{"formula": "rhombohedral NbTi2CrN4", "sg": "R3m", "xc": "r2SCAN", "formation energy from the elements [eV atom⁻¹]": -1.47}
{"formula": "Ti5Co2", "sg": "C2/c", "xc": "LDA", "remark": "doubtful: the average over energy may be far from the value at the Fermi level itself, and can even change the other way", "DOS near E_F (about ±0.4 eV) [states/eV per atom]": 1.093}
{"formula": "NbS2", "case": "2D sheet, +2% in-plane uniaxial strain perpendicular to the shortest lattice vector, other dimensions fixed", "xc": "PBEsol", "DOS near E_F (about ±0.2 eV) [states/eV per atom]": 0.618, "strain-induced change in total energy [meV per atom]": 3.047, "uniaxial stress as force per unit width (positive for tension) [N/m]": 1.769}
{"formula": "rhombohedral RhKF6", "sg": "R-3", "case": "(10-10) plane strained biaxially by +2%, remaining dimensions unchanged", "xc": "LDA", "DOS near E_F (about ±0.2 eV) [states/eV per atom]": 0.806, "DOS spin polarization near E_F [%]": -99.63, "maximum local spin moment [μB]": 1.106}
{"formula": "Fe2Co2Al3Si", "sg": "P4/mmm", "xc": "PBEsol+DMFT", "largest paramagnetic-state d-shell local moment at long times [μB]": 0.416, "max. instantaneous d moment [μB]": 1.655, "quasiparticle mass enhancement": 1.521}
{"formula": "monoclinic Al2F3", "sg": "C2/m", "case": "cell parameters taken from In2F3", "xc": "r2SCAN-L", "computed E_g^dir [eV]": 1.216}
{"formula": "CuAu-ordered InCuS2", "sg": "P-4m2", "case": "biaxially strained by -1.6% in the (001) plane", "xc": "LDA", "strain-induced change in total energy [meV per atom]": 2.783, "average in-plane stress (tensile positive) [GPa]": -1.417}
{"formula": "Ti2TaNbCo4Al4", "sg": "Cm", "case": "+1.5% biaxial strain in the (001) plane", "xc": "optB88-vdW", "DOS near E_F (about ±0.4 eV) [states/eV per atom]": 0.761}
{"formula": "BaVP2", "sg": "P4/nmm", "xc": "PBEsol+DMFT", "largest paramagnetic-state d-shell local moment at long times [μB]": 0.552, "max. instantaneous d moment [μB]": 1.886, "quasiparticle mass enhancement": 1.398}
{"formula": "tetragonal Ga2NbV2", "sg": "P4/mbm", "xc": "PBEsol", "DOS near E_F (about ±0.2 eV) [states/eV per atom]": 0.521}
{"formula": "cubic InCd3", "sg": "Pm-3m", "case": "(001) plane strained biaxially by +2.4%, remaining dimensions unchanged", "xc": "r2SCAN-L", "DOS near E_F (about ±0.2 eV) [states/eV per atom]": 0.389, "mean Fermi speed [10⁵ m/s]": 12.97, "strain-induced change in total energy [meV per atom]": 7.049, "average in-plane stress (tensile positive) [GPa]": 2.167}
{"formula": "Hf2ZrGe2", "sg": "P4/mbm", "xc": "r2SCAN", "bulk modulus B [GPa]": 137}
{"formula": "cubic Co4IrTa", "sg": "F-43m", "xc": "optB88-vdW", "magnetic moment [Bohr magnetons per atom]": 0.87}
{"formula": "monoclinic C18H10Br2N2", "sg": "P2_1/c", "xc": "SCAN", "remark": "doubtful", "electron effective mass [mₑ]": 3.51}
{"formula": "hexagonal CuNiNa2As2", "sg": "P-6m2", "xc": "r2SCAN", "formation energy from the elements [eV atom⁻¹]": -0.28}
{"formula": "monoclinic GaAlCs2S4", "sg": "C2", "xc": "DD-r2SCANH", "computed E_g^dir [eV]": 5.500}